Computed values

formula	space group	method	remark	E_mix (ref. Y2Cu2Sn and Y2Ag2Sn, both Cmmm) [meV/atom]
Y4Cu3AgSn2	No. 8	HISS	doubtful: the cell and its end members may not have kept one structure	8.793
Y2CuAgSn	Pm	SevenNet-0 (machine-learned potential)	doubtful: the cell and its end members may not have kept one structure	13.34